Simulation summary

Mo (space group Im-3m), cleavage along a (100) plane doped with Li at Mo sites, lithium sheet concentration 2.52/nm², equivalent to 1 in every 4 primitive planar cells, neutral supercell, split at an interlayer distance of 1.58 Å by RPBE on rescaled r²SCAN geometries (remark: not checked against measurements; may be of another magnetic state) → change in unrelaxed cleavage energy per Li atom with respect to the pristine crystal -2.40 eV, critical stress σc for rigid cleavage, estimated at the r²SCAN peak-stress opening 33.0 GPa, relative change in maximum cleavage stress with respect to the pristine crystal, estimated at the separation where the r²SCAN traction peaks -11.0 %